First-principles data

At the HSE06 level, the Fe-In pair (Fe_Ga–In_Ga) in wurtzite gallium mononitride [P63mc, no. 186] (charge 0, spin 5/2, about Cs symmetry, nucleus: Ga with 4 N at 1.93 to 1.96 Å, 3.22 Å from the atom with the most spin, mean of 2 alike) (remark: the isotropic part lacks core polarization) shows a principal value of A(⁶⁹Ga) closest to zero of 3.77 MHz, a middle principal value of A(⁶⁹Ga) by magnitude of 4.44 MHz and a principal value of A(⁶⁹Ga) with the greatest magnitude of 7.59 MHz.